C18H10S4 (P-1, triclinic), P = 8 GPa | HSE06+D3 (remark: doubtful: the cell isn't fully relaxed) | mean atomic volume 9 Å³/atom
HgBe2SeTe2 (C222) | MACE-MPA-0 (machine-learned potential) | mean atomic volume 23 Å³/atom
MoW2NbTe8 (P3m1, trigonal) | optB86b-vdW | mean atomic volume 26 Å³/atom
Ca2Pd2Sn3Ge (Cm) | DFT-r2SCAN | mean atomic volume 22 Å³/atom